DFT results

MACE-MPA-0 (machine-learned potential) run on TaMoAs4 [P2/m, no. 10] finished: Debye temperature (elastic) = 391.7 K
HSE06 hybrid DFT run on WMo2Ga [P42/mmc, no. 131] finished: Debye temperature (elastic) = 452.6 K
PET-OMat-S (machine-learned potential) run on Hf3Ru2NiGa2Al [Amm2, no. 38] finished: Debye temperature (elastic) = 300.1 K
PET-OMAD-S+D3(BJ) (machine-learned potential) run on MgHgPbSiP4 [I-4, no. 82] finished: Debye temperature (elastic) = 262.0 K
DFT (PBEsol) run on IrAlO4 [Cmmm, no. 65] finished: Debye temperature (elastic) = 599.5 K
DFT (PBEsol) run on Zr6RuSe2 [P-62m, no. 189] finished: Debye temperature (elastic) = 347.6 K
PET-OMat-S (machine-learned potential) run on Cu3ScAl2SiSe8 [P-4, no. 81] finished: Debye temperature (elastic) = 245.5 K
r2SCAN meta-GGA run on BaHfP2 [C2/m, no. 12] finished: Debye temperature (elastic) = 314.2 K
DFT (PBEsol) run on Mo4Mn5CrFe2 [C2/m] finished: Debye temperature (elastic) = 554.0 K
r2SCAN meta-GGA run on CsRbNa2Cu2P2 [Pm, no. 6] finished: Debye temperature (elastic) = 192.8 K
DFT (PBEsol) run on FrLuSe2 [R-3m, no. 166] finished: Debye temperature (elastic) = 191.0 K
r2SCAN meta-GGA run on BaNiZnGe2 [F222, no. 22] finished: Debye temperature (elastic) = 205.8 K
MACE-MPA-0 (machine-learned potential) run on CdSnTe2 [P4/mmm, no. 123] finished: Debye temperature (elastic) = 182.6 K
DFT (PBEsol) run on Ta3TiC3Si [Cm, no. 8] finished: Debye temperature (elastic) = 436.1 K
DFT (PBEsol) run on KCd2F5 [Immm, no. 71] finished: Debye temperature (elastic) = 280.8 K
HSE06 hybrid DFT run on Pt2Al [Pnma, no. 62] finished: Debye temperature (elastic) = 289.0 K